{"formula": "bare, flat fcc Rh(210) surface", "case": "primitive surface unit cell", "xc": "PBEsol + Boltzmann transport", "remark": "the same calculation in r2SCAN missed its lab check", "non-specularity 1 − p of electron scattering (0 if specular)": 0.874, "excess resistivity × film thickness per surface, thick-film limit, mean over current directions [μΩ cm nm]": 5.54, "dρ/d(1/t) per surface in the thick-film limit, J ∥ [001] [μΩ cm nm]": 5.99, "dρ/d(1/t) per surface in the thick-film limit, J ∥ [1-20] [μΩ cm nm]": 5.08, "1 - p, unrelaxed (0 for a specular surface)": 0.875, "dρ/d(1/t) per surface in the thick-film limit for specularity parameter p = 0 [μΩ cm nm]": 6.34}
{"formula": "Al-terminated CsCl-type NiAl(100) with 3.8 Cl atoms per nm², deposited at random and annealed", "case": "2-sample average, 131 Å² lateral cell", "xc": "LAK + Boltzmann transport", "remark": "the same calculation in r2SCAN missed its lab check on pure metals", "non-specularity 1 − p of electron scattering (0 if specular)": 0.302, "excess resistivity × film thickness per surface, thick-film limit [μΩ cm nm]": 3.40}
{"formula": "AuAl2(110) (CaF2 structure) with 1 F_ads per cell", "case": "periodic surface cell of 153 Å²", "xc": "LAK + Boltzmann transport", "remark": "the same calculation in r2SCAN missed its lab check on pure metals; the bare face reconstructs in this cell", "non-specularity 1 − p of electron scattering (0 if specular)": 0.395, "excess resistivity × film thickness per surface, thick-film limit, mean over current directions [μΩ cm nm]": 7.02, "dρ/d(1/t) per surface in the thick-film limit, J ∥ [1-10] [μΩ cm nm]": 5.38, "dρ/d(1/t) per surface in the thick-film limit, J ∥ [001] [μΩ cm nm]": 8.66, "per-defect diffuse scattering cross section [Å²]": 17.5, "added resistivity × thickness versus the clean surface, scaled to one defect per nm² [μΩ cm nm]": 3.11}
{"formula": "MnP-type IrSi(101), Si termination, smooth bare surface", "case": "cut with its top layer 0.52 Å above the next (Si) layer, termination variant 1, primitive surface cell", "xc": "LAK + Boltzmann transport", "remark": "the same calculation in r2SCAN missed its lab check on pure metals", "non-specularity 1 − p of electron scattering (0 if specular)": 0.767, "excess resistivity × film thickness per surface, thick-film limit, mean over current directions [μΩ cm nm]": 26.55, "dρ/d(1/t) per surface in the thick-film limit, J ∥ [010] [μΩ cm nm]": 0.38, "dρ/d(1/t) per surface in the thick-film limit, J ∥ [10-1] [μΩ cm nm]": 52.81, "1 - p, unrelaxed (0 for a specular surface)": 0.687, "dρ/d(1/t) per surface in the thick-film limit for specularity parameter p = 0 [μΩ cm nm]": 34.61}
{"formula": "H adatom on bcc W(100), one per surface cell", "case": "periodic surface cell of 161 Å²", "xc": "r2SCAN + Boltzmann transport", "remark": "this method missed its lab check; the bare face reconstructs in this cell", "non-specularity 1 − p of electron scattering (0 if specular)": 0.506, "excess resistivity × film thickness per surface, thick-film limit [μΩ cm nm]": 9.83, "per-defect diffuse scattering cross section [Å²]": 12.7, "added resistivity × thickness versus the clean surface, scaled to one defect per nm² [μΩ cm nm]": 2.47}
{"formula": "fcc Cu(100) roughened by a two-layer-high mound of about one monolayer of its own atoms", "case": "102 Å² surface cell", "xc": "LAK + Boltzmann transport", "remark": "the same calculation in r2SCAN missed its lab check", "non-specularity 1 − p of electron scattering (0 if specular)": 0.758, "excess resistivity × film thickness per surface, thick-film limit [μΩ cm nm]": 8.64}
{"formula": "Si-terminated fluorite CoSi2(100) under a thin melt-quenched Al2O3 layer", "case": "layer coverage 49 nm⁻², mean over 2 configurations, surface supercell area 113 Å²", "xc": "LAK + Boltzmann transport", "remark": "the same calculation in r2SCAN missed its lab check on pure metals; a learned potential made the layer; the bare face reconstructs in this cell", "non-specularity 1 − p of electron scattering (0 if specular)": 0.656, "excess resistivity × film thickness per surface, thick-film limit [μΩ cm nm]": 10.68}
{"formula": "L12 Al3Zr(111) with 7.8 O atoms per nm², deposited at random and annealed", "case": "mean of 2 samples, 116 Å² surface cell", "xc": "LAK + Boltzmann transport", "remark": "the same calculation in r2SCAN missed its lab check on pure metals; a wider cell would probably scatter more", "non-specularity 1 − p of electron scattering (0 if specular)": 0.622, "excess resistivity × film thickness per surface, thick-film limit [μΩ cm nm]": 10.93}